| Compound | Theory | Calculated band gap [eV] |
|---|---|---|
| zincblende ZnPo | QSGW | 0.79 |